First-principles data

| Formula | Space group | Method | Remark | Result |
|---|---|---|---|---|
| ordered Hf₁.₅Zr₀.₅BS | No. 156 | PBEsol | without LO-TO splitting | highest optical phonon frequency at Γ 581 cm⁻¹ |
| MnCo7 | Fm-3m | PBEsol | - | E_f 0.1 eV atom⁻¹ |